| formula | symmetry | case | theory | remark | result |
|---|---|---|---|---|---|
| rhombohedral BaTiO₃ | - | La dopant on a Ti site | r2SCAN with HSE06 band edges + a polaron self-interaction correction | this method missed its lab check on levels | no-phonon line energy for electron trapping by the defect in charge state 0 3.41 eV; Franck-Condon shift d_FC for capture of an electron by a center of charge 0 1.18 eV; mean phonon energy ħω for electron capture at q = 0 52 meV; lower-bound estimate of the Huang–Rhys parameter S for electron trapping in charge state 0 22.6; classical energy barrier to non-radiative electron capture by the defect in charge state 0 1.06 eV; spectral width of the emission at room temperature (e⁻ capture, initial q = 0) 0.67 eV |
| amorphous InGaZnO4 of low density (5.24 g/cm³) | - | Ga atom (with a share of the trapped electrons; neighbours O at 1.90, 1.91 and 2.06 Å; nearest metal Zn at 2.42 Å; 3.3 Å from the defect) at interstitial H (charge -1; as a hydroxyl; nearest metals Ga at 2.5 Å, Ga at 2.7 Å, In at 2.7 Å, Ga at 3.3 Å and Zn at 3.3 Å) | r2SCAN meta-GGA | not checked against measurements; a learned potential made the glass; metals trap two of the electrons, and in HSE06 such forms are almost never as stable as charge +1; includes a lasting rearrangement of the glass; without the cell's charged background, about 0.2 eV higher per unit of positive charge; with the core hole its sign may differ | initial-state ΔBE(Ga 1s) vs. the Ga mean in the defect-free film 0.06 eV; Ga 1s binding energy shift without final-state effects, relative to the same atom in the absence of the defect -0.12 eV |
| Mo(110) whose terrace holds 5.4 Cl atoms per nm² | - | etch step *MoCl3 + *Cl → MoCl4(g) (the Mo is an adatom, and takes Cl from the terrace), cell area 1.12 nm² | rev-vdW-DF2//r2SCAN+rVV10 | not checked against measurements | ΔE_reaction (product adsorbed, most stable form found) -0.60 eV |
| amorphous 1:1:2 indium-gallium-zinc oxide | - | Zn atom (bonded to 4 O; to 5 O without the defect; 2.50 Å from the defect) at an O vacancy (charge +2; the missing O was bonded to 2 Ga and 1 Zn; nearest metals Zn at 1.9 Å, Ga at 2.2 Å, Zn at 2.5 Å, Zn at 2.6 Å and Ga at 2.9 Å) | HSE06 on r2SCAN geometries | such values missed their lab check; a learned potential made the glass; includes a lasting rearrangement of the glass | ⁶⁷Zn quadrupolar coupling constant C_Q 35.7 MHz |
| bixbyite In₂O₃ | - | Sn–O complex (Sn_In–Oᵢ), charge -1, on the In site with 6 O at 2.13 to 2.23 Å, atom: O with 1 Sn at 2.06 Å, 3 In at 2.15 to 2.31 Å and 6 O at 2.49 to 2.65 Å, part of the defect | HSE06 ΔSCF on r2SCAN geometries | such values missed their lab check | ΔE_B(O 1s) relative to the perfect crystal -1.43 eV |
| OH-terminated amorphous Ta₂O₅ (4.7 OH nm⁻²) | - | MoCl5 adsorbed on a full inhibitor layer of acetic acid (bound by AcOH + OH* → C2H3O2* + H2O; 3.9 per nm²), at a gas pressure of 10 Pa, in a 1.27 nm² simulation cell | transition-state theory on HSE06-D3(BJ)//r2SCAN+rVV10 | not checked against measurements; one patch of a glass that a learned potential made; the slab has a lower form; with estimated vibrations | log10(equilibrium coverage) of the molecularly adsorbed species at 400 °C, as a fraction of sites and with reactions neglected -2.4 |
| gaseous V(OH)4 | - | name: tetrahydroxovanadium | ωB97X-D3(BJ) | - | ZPE 1.477 eV |
| GaP | F4̄3m, no. 216 | Al substituting for Ga at the (111) coherent twin boundary, rotational twin, defect charge q = 0 | r2SCAN (VASP) | - | relaxation volume far from the fault 0.1 Å^3 |
| hydroxylated wurtzite ZnO(0001), with 5.6 bridging OH per nm² | - | surface Zn atom (bonded to 4 O; 1.3 Å below the adsorbate-free surface's top heavy atom) beside the adsorbed product of the step OH* + CF3COOH → O2CCF3* + H2O, coverage 0.92 per nm² | r2SCAN+rVV10 | the slab has an unscreened polarization field; the product may have lower forms | shortest Zn–O bond length 1.96 Å; largest bond length d(Zn–O) 2.12 Å |
| amorphous In-Ga-Zn oxide (In:Ga:Zn = 1:3:2) | - | O atom (bonded to 3 Ga at 1.87 to 1.89 Å), defect-free, quenched sample 2 | LAK on r2SCAN geometries | such values missed their lab check; a learned potential made the glass | nuclear quadrupole coupling constant C_Q of ¹⁷O 5.72 MHz |
| RhCl(PF₃)₂(a) → RhCl(PF₃)(a) + PF₃(a) on chlorine-precovered rhodium (111) at 2.5 Cl nm⁻² | - | A = 1.57 nm² | harmonic transition-state theory on optB88-vdW//rev-vdW-DF2 | the same calculation in rev-vdW-DF2 missed its lab check on clean surfaces' barriers; no saddle, as the path falls straight to the products; may be too fast, as any rise to the separated fragments isn't counted | log10 of the reactive sticking coefficient at 300 °C, neglecting site blocking by the layer 0.0 |
| RhSi | P2₁3, no. 198 | unsupported (111) film with a thickness of 0.54 nm, made, asymmetric slab of 8 atomic layers, Rh-terminated top surface cut 0.81 Å above the next Si layer, T = 300 K, transport along [12̄1] | PBEsol on rescaled r2SCAN geometries | not checked against measurements | ballistic-limit G/W 2.67 G₀/nm; ballistic conductance per unit area 0.383 ×10¹⁵ S/m²; conductance per unit cross section relative to bulk in the ballistic limit 3.77; bulk-normalized conductivity (CRTA, same τ as bulk) 2.43 |